DFT (r2SCAN) predicts that tetragonal Zn₂LaCa₂ in P4/mbm has an absorption of a small sphere in water (400 to 700 nm) of 28 μm²/μm³ and an absorption of a small sphere in water (700 to 1350 nm) of 6.3 μm²/μm³.